First-principles data

When the (010) face of TaNbAsP (Pc) (t_film = 14.5 Å) is calculated with GGA-PBE, the ⟨dNN⟩ is 2.530 Å, the distance between the top and bottom atomic planes of the slab is 13.73 Å and the minimum distance between any two atoms is 2.389 Å.
We ran GGA-PBE on the (11-20) face of SrPbCl4 (R-3m) (t_film = 7.5 Å) and found that its ⟨dNN⟩ is 2.961 Å, its distance between the top and bottom atomic planes of the slab is 5.004 Å and its minimum distance between any two atoms is 2.869 Å.
When the (11-20) face of HgZnSSe (P3m1) (t_film = 10.1 Å) is calculated with GGA-PBEsol, the ⟨dNN⟩ is 2.406 Å, the distance between the top and bottom atomic planes of the slab is 9.201 Å and the minimum distance between any two atoms is 2.249 Å.
We ran GGA-PBEsol on the (11-20) face of Ti2OS2 (P-6m2) (t_film = 6.7 Å) and found that its ⟨dNN⟩ is 2.148 Å, its distance between the top and bottom atomic planes of the slab is 5.448 Å and its minimum distance between any two atoms is 1.806 Å.
When a sheet of WMoO4Br4 (Pm) (2 layers) is calculated with rev-vdW-DF2, the ⟨dNN⟩ is 2.056 Å, the height difference Δz between the highest and lowest atoms is 13.39 Å and the avg. interlayer spacing is 8.479 Å.
When the (100) face of Ga4AlAs5 (I-4) (t_film = 18.2 Å) is calculated with GGA-PBE, the ⟨dNN⟩ is 2.504 Å, the distance between the top and bottom atomic planes of the slab is 18.06 Å and the minimum distance between any two atoms is 2.459 Å.
We ran GGA-PBEsol on the (010) surface of Ni2GeSi (Pmc21) (11.2 Å film) and found that its ⟨dNN⟩ is 2.279 Å, its distance between the top and bottom atomic planes of the slab is 9.778 Å and its minimum distance between any two atoms is 2.211 Å.
We ran r2SCAN meta-GGA on the (10-10) face of wurtzite zinc monoselenide (t_film = 6.9 Å) and found that its ⟨dNN⟩ is 2.375 Å, its distance between the top and bottom atomic planes of the slab is 5.045 Å and its minimum distance between any two atoms is 2.333 Å.
We ran GGA-PBEsol on the (010) face of monoclinic niobium(IV) telluride (t_film = 7.2 Å) and found that its ⟨dNN⟩ is 2.644 Å, its distance between the top and bottom atomic planes of the slab is 6.165 Å and its minimum distance between any two atoms is 2.574 Å.
When a 2D sheet of yellow thallous iodide (N = 3 layers) is calculated with r²SCAN+rVV10, the ⟨dNN⟩ is 3.303 Å, the height difference Δz between the highest and lowest atoms is 16.54 Å and the avg. interlayer spacing is 6.445 Å.
We ran r2SCAN meta-GGA on the (111) face of fluorite calcium difluoride (t_film = 18.8 Å) and found that its ⟨dNN⟩ is 2.348 Å, its distance between the top and bottom atomic planes of the slab is 17.28 Å and its minimum distance between any two atoms is 2.338 Å.
We ran GGA-PBEsol on the (001) face of VCr2O6 (P4_2/mnm) (t_film = 8.6 Å) and found that its ⟨dNN⟩ is 1.793 Å, its distance between the top and bottom atomic planes of the slab is 7.145 Å and its minimum distance between any two atoms is 1.770 Å.